First-principles data

Within LDA, Cd2Ge2SeTe3 (space group Pmmm) is found to have an atomic volume of 25.0 Å^3/atom.